First-principles data

With HSE06, we obtain for zinc-blende beryllium selenide ((001)-plane biaxial strain: +1%, cell clamped out of plane) a calculated smallest direct gap of 5.208 eV. In the lab, unstrained BeSe (zincblende, F-43m) shows a smallest direct gap of 5.5 eV (direct gap at zone centre).

With PBEsol, we obtain for Ba2SnGe (Amm2) a transverse speed of sound in a polycrystal of 1.776 km/s and an elastic Debye temperature of 180.1 K.

Calculations on KAgSnCl6 (P312) with PBEsol+SOC (remark: doubtful: it includes the strain energy of another functional's geometry) yield a formation energy of -1.11 eV per atom.

Calculations on Mg5BaP4 (P-3m1) (+1.5% uniaxial deformation along [1-100]) with PBEsol yield a volume of 21.9 Å³ per atom.

Calculations on BiTeF (R-3m) with HSE06 yield a density of 7.464 g/cm³, a mean distance to the nearest neighbour of 2.782 Å, a lattice constant a of 4.287 Å, a lattice constant c of 29.83 Å and a mean distance from the Bi site to its 6 nearest neighbours of 2.782 Å.

Calculations on Ta2W2O11 (R-3m) with HSE06+BSE yield a binding energy of the lowest direct exciton of 0.810 eV and a refractive index at 589 nm with excitons of 2.146.

With rigid-ion Morse (force field), we obtain for Sn3Ba2O8 (C2/m) ((001) in-plane biaxial strain of +0.75%) a volume of 16.5 Å³ per atom.

With GW (G0W0@r²SCAN), we obtain for GaAuTi (F-43m) a calculated smallest direct gap of 1.543 eV.

With PBEsol, we obtain for PrNaSe2 (R-3m) a density of states within about 0.2 eV of the Fermi level of 1.736 states/eV per atom, a mean Fermi velocity of 0.499 10⁵ m/s, a spin polarisation near the Fermi level of 100 % and a largest spin moment on one atom of 1.929 μB.

Calculations on RuIn3 (P42/mnm) (+2.4% uniaxial strain along [110]) with r2SCAN yield a lowest optical phonon at the zone centre (negative if imaginary) of 50.00 cm⁻¹.

With r²SCANh, we obtain for B3P2Sb (Imm2) (P = 2 GPa) a calculated band gap of 1.20 eV.

Calculations on SnAgPdZr (F-43m) with HSE06 yield a calculated band gap of 0.00 eV.

Calculations on BiIn2Se (R-3m) (in the unit cell of In2BiTe) with PBEsol yield a mean distance to the nearest neighbour of 3.055 Å and a mean distance from the Se site to its 6 nearest neighbours of 3.019 Å.

Calculations on PbCdAgNaO4 (I-4) with AM05 (remark: doubtful: it includes the strain energy of another functional's geometry) yield an energy of mixing from Ag2CdPbO4 and Na2CdPbO4 in the I-42m structure of -2.750 meV/atom.

With GAM, we obtain for LaZn3Al (I4mm) a density of states within about 0.2 eV of the Fermi level of 0.477 states/eV per atom.

Calculations on PbZrHf2Se8 (P3m1) with r²SCAN+SOC (remark: doubtful: it includes the strain energy of another functional's geometry) yield a formation energy of -1.17 eV per atom.